1. aqueous conversion of [La(H3SiO4)2(H2O)6]⁺ (square antiprismatic, singlet, ligand bound by 2 O, protonated at O ×6) to [La(H3SiO4)2(H2O)4]⁺ (octahedral, singlet, ligand bound by 2 O, protonated at O ×6), balanced by liquid water; ligand, in any protonation state: silicate: r2SCAN-D4/SMD//B3LYP-D4 with no outer waters (remark: not checked against measurements) ΔG°(25 °C) 21.7 kJ/mol
2. the aqueous conversion of [TeOCl(OH)2(H2O)]⁻ (distorted square pyramidal, singlet) to [TeOCl(OH)2]⁻ (seesaw, singlet), balanced by liquid water: r2SCAN-D4/SMD//B3LYP-D4 with no outer waters (remark: not checked against measurements) ΔG°(25 °C) -13.6 kJ/mol
3. the aqueous conversion of [Hf(C2H3O2)2(H2O)4]²⁺ (dodecahedral, singlet, ligand bound by 4 carboxyl O) to [Hf(C2H3O2)2(H2O)6]²⁺ (dodecahedral, singlet, ligand bound by 2 carboxyl O), balanced by liquid water; ligand, in any protonation state: acetate: LC-ωPBE-D3(BJ)/SMD//B3LYP-D4 with no outer waters (remark: not checked against measurements) ΔG°(25 °C) 34.0 kJ/mol
4. aqueous conversion of [Mn(C6H5O7)(OH)(H2O)4]²⁻ (octahedral, sextet, ligand bound by 1 carboxyl O, protonated at alcohol O) to [Mn(C6H5O7)(OH)(H2O)]²⁻ (trigonal bipyramidal, sextet, ligand bound by 1 alcohol OH and 2 carboxyl O, protonated at coordinated alcohol O), balanced by liquid water; ligand, in any protonation state: citrate: ωB97M-V/SMD//B3LYP-D4 with 12 explicit outer waters and a learned potential's vibrations (remark: not checked against measurements; unsure by about 10 kJ/mol) ΔG°(25 °C) 4.0 kJ/mol
5. aqueous conversion of [LaBr(H2O)7]²⁺ (square antiprismatic, singlet) to [LaBr(H2O)6]²⁺ (capped octahedral, singlet), balanced by liquid water: r2SCAN-D4/SMD//B3LYP-D4 with no outer waters (remark: not checked against measurements) ΔG°(25 °C) 5.5 kJ/mol
6. aqueous conversion of [Bi(C2O4)(OH)(H2O)3] (pentagonal pyramidal, singlet, ligand bound by 2 carboxyl O) to [Bi(C2O4)(OH)(H2O)2] (square pyramidal, singlet, ligand bound by 2 carboxyl O), balanced by liquid water; ligand, in any protonation state: oxalate: ωB97M-V/SMD//B3LYP-D4 with no outer waters (remark: not checked against measurements) ΔG°(25 °C) -4.0 kJ/mol
7. aqueous conversion of [Ba(C2H5O7P2)(H2O)6]⁻ (distorted dodecahedral, singlet, ligand bound by 2 phosphoryl O, protonated at alcohol O and phosphoryl O) to [Ba(C2H5O7P2)(H2O)7]⁻ (capped square antiprismatic, singlet, ligand bound by 2 phosphoryl O, protonated at alcohol O and phosphoryl O), balanced by liquid water; ligand, in any protonation state: 1-hydroxyethane-1,1-diphosphonate: PBE0-D3(BJ)/SMD//B3LYP-D4 with no outer waters (remark: not checked against measurements) ΔG°(25 °C) 13.1 kJ/mol
8. aqueous conversion of [Bi(C2H3O2)2(H2O)5]⁺ (distorted dodecahedral, singlet, ligand bound by 3 carboxyl O) to [Bi(C2H3O2)2(H2O)4]⁺ (dodecahedral, singlet, ligand bound by 4 carboxyl O), balanced by liquid water; ligand, in any protonation state: acetate: LC-ωPBE-D3(BJ)/SMD//B3LYP-D4 with no outer waters (remark: not checked against measurements) ΔG°(25 °C) -17.1 kJ/mol